DFT results

* pristine (111) facet of Ni, ordered monolayer of the phosphonic acid C11H23O3P (R-PO(OH)2 → RPO3H* + ½ H2, R = undec-10-enyl), packing density 4.81 molecules/nm², 1 per supercell: r2SCAN+rVV10 on rev-vdW-DF2 geometries (remark: not checked against measurements) reaction energy per molecule relative to the uncoated surface and gas-phase molecules (negative = favorable) -2.68 eV, work function Φ of the uncoated substrate 5.02 eV
* amorphous GaZnO_x (Ga/Zn = 2/1), O atom (bonded to 3 Ga at 1.82 to 1.97 Å), quenched sample no. 8, free of defects: HSE06 on r2SCAN geometries (remark: such values missed their lab check; a learned potential made the glass) C_Q(¹⁷O) 6.25 MHz